Computed values

When the (10-10) face of Ca3IrIn3Ge2 (space group P-62m) (19.0 Å film) is calculated with r2SCAN+SOC, the work function is 3.17 eV.
We ran DFT (LDA) on the (110) surface of alpha-ZrSi (space group Pnma) (9.9 Å film) and found that its work function is 4.19 eV.
When a (001) film of ScZr8 (about 9 Å thick, with Hf for the outermost Sc) is calculated with rev-vdW-DF2, the work function is 4.14 eV.
We ran BEEF-vdW on the (001) face of FeCo4Ni7 (space group P-1) (6.0 Å film) and found that its work function is 5.14 eV.
We ran DFT-PBEsol on the (001) face of TmAgSe2 (space group P212121) (6.8 Å film) and found that its work function is 5.84 eV.
We ran DFT-PBEsol on the (11-20) face of La2CoMnO6 (lanthanum cobalt manganese oxide) (space group R-3) (10.9 Å film) and found that its work function is 4.82 eV.
We ran r2SCAN+SOC on the (100) face of Y8ZnAl2 (space group C2/m) (8.8 Å film) and found that its work function is 3.24 eV.
When the (110) face of Mn3Au4 (space group I4/mmm) (11.7 Å film) is calculated with DFT-PBEsol (remark: not the ground state), the work function is 4.81 eV.
When the (010) face of NiPS (space group P21/c) (10.9 Å film) is calculated with DFT-r2SCAN, the work function is 5.42 eV.
We ran optB88-vdW on the (11-20) face of Sc3Sb2S (space group P-3m1) (7.8 Å film) and found that its work function is 4.21 eV.
When the (10-10) surface of Ca3Mg3In2Ga (space group P-62m) (13.7 Å film) is calculated with DFT-HSE06 (remark: doubtful), the work function is 3.17 eV.
When the (110) face of Zr2RuZn (space group P4/mmm) (6.9 Å film) is calculated with TASK, the work function is 3.72 eV.
When the (110) face of Mn3Ni2 (space group P4/mmm) (7.8 Å film) is calculated with HSEsol, the work function is 3.98 eV.
When the (001) face of Ca4IrZn (space group C2/c) (5.5 Å film) is calculated with DFT-HSE06, the work function is 2.72 eV.
When the (110) face of MgHf3N (space group Cmcm) (9.4 Å film) is calculated with DFT-r2SCAN, the work function is 3.27 eV.
We ran DFT (LDA) on the (111) surface of Ti3Sb (space group Pm-3m) (9.5 Å film) and found that its work function is 4.33 eV.
We ran SOGGA on a (110) film of NiAlP (about 12 Å thick (on the ordered crystal's own axes)) and found that its work function is 4.42 eV.
When the (110) face of Y2CuO4 (space group Cmce) (12.3 Å film) is calculated with DFT-HSE06, the work function is 4.85 eV.
We ran DFT-HSE06 on the (100) surface of Pt4Ni5 (space group I4/mmm) (3.9 Å film) (remark: doubtful: the cells may be in different spin or electronic states, so their differences needn't come from the stated change) and found that its work function is 4.23 eV.
When the (110) face of YMn4Si2 (space group Cmmm) (14.7 Å film) is calculated with r2SCAN+rVV10, the work function is 5.09 eV.
We ran DFT-HSE06 on the (001) face of Y5GeTe4 (space group I4/m) (12.0 Å film) and found that its work function is 2.94 eV.
We ran HSEsol on the (001) face of Mo2IrNiGe2 (space group P-4m2) (18.9 Å film) and found that its work function is 4.22 eV.
When the (001) face of PtNi2 (space group I41/amd) (16.5 Å film) is calculated with DFT-r2SCAN, the work function is 5.22 eV.
We ran optB88-vdW on a sheet of TaWO4 (space group Cm) (1 layer) (remark: doubtful) and found that its work function is 7.41 eV.